ZrCp(NMe2)3 adsorbed on a free monolayer of MoS2, with one top S in 16 missing, intact molecule, surface coverage 0.72 nm^-2 by r2SCAN+rVV10 (remark: the gap nearly closes, so it's sensitive to the cell and method) -> shortest nonbonded distance from H of the adsorbed species to S of the substrate surface 2.76 angstrom, largest Zr-C bond length change upon adsorption -0.051 angstrom, largest Zr-N bond length change upon adsorption 0.038 angstrom, largest C-H bond length change upon adsorption -0.012 angstrom